[DFT-PBE] Ni3Ga9Si in P6_3/mmc: mean atomic volume = 15.2 Å³/atom